{"formula": "Ti at the Σ3 (112)[1-10] symmetric tilt grain boundary in fcc Cu", "case": "1.6 solute atoms per nm²", "xc": "DFT (r2SCAN)", "remark": "this method missed its lab check", "solute segregation energy from its most stable site in bulk Cu to the most favourable segregation site (negative for exothermic segregation) [eV]": -0.21}